DFT results

crystal & space group & case & method & remark & result \\
\hline
m-hafnium dioxide & - & Ta in an interstitial position, net spin 1 μB at charge +2 and 0 μB at charge +1 & r2SCAN & the host also self-traps holes; from an extrapolated curve; such barriers missed their lab check, and real ones can be far lower & classical hole capture barrier at charge +1 from the configuration coordinate diagram 2.35 eV \\
InGaZnO4 & P2/m & interstitial Ga, with its cations ordered, net spin 1 μB at charge +2 and 0 μB at charge +1, in a metastable form at charge +1 & HISS & one charge is never the lowest (negative U); the same atoms are lower as another defect; such barriers missed their lab check, and real ones can be far lower & classical barrier for electron capture at charge state +2 (configuration-coordinate diagram) 0.01 eV; nonradiative electron capture barrier in the Marcus approximation, charge state +2 before capture 0.02 eV; classical hole capture barrier at charge +1 from the configuration coordinate diagram 1.14 eV; hole capture barrier from Marcus theory (initial charge state +1) 1.42 eV \\